Formula & Symmetry & System & Theory & Remark & Lowest Γ-point phonon frequency excluding acoustic modes (imaginary reported as negative) [cm^-1] \\
\hline
hafnium tungstate & P$\bar{3}$m1 & (0001) plane strained biaxially by +1.6%, remaining dimensions unchanged & rVV10 & doubtful: it relaxed to a cell whose proportions differ from the given one's by over 8% & 53.13 \\
WV$_3$C$_4$ & Amm2 & - & GGA-PBEsol & - & 101.2 \\
Ge$_2$Si & I4/mcm & - & r²SCAN & - & -73.74 \\
Sc2SbBi & P63/mmc & +1% biaxial strain in the (0001) plane & r²SCAN & - & 57.07 \\
Ba$_2$CdTe$_2$F$_2$ & P$\bar{4}$m2 & - & SevenNet-0 (machine-learned potential) & - & 39.37 \\
CaNi$_2$Zn$_2$ & I4/mmm & - & r²SCAN & - & 100.8 \\
RuN2 & Pnnm & - & GGA-PBEsol & - & 196.5 \\
CaAu2GeS4 & I222 & - & GGA-PBEsol & doubtful: it relaxed to a cell whose proportions differ from the given one's by over 8% & 32.44 \\